As measured, NaBH4 (P42/nmc) has a bulk modulus of 22.2 GPa (tetragonal). At the r²SCAN level, NaBH4 (space group P42/nmc) shows a bulk modulus of 22 GPa.